| Formula | System | Method | Remark | Minimum segregation energy over all sites, relative to the most stable bulk Al site (negative if bound) [eV] |
|---|---|---|---|---|
| Ni in the Σ = 5 (210) symmetric tilt boundary of fcc Al, tilt axis [001] | with 1.12 solute atoms per square nanometre | RPBE | the same calculation in r2SCAN missed its lab check | -0.85 |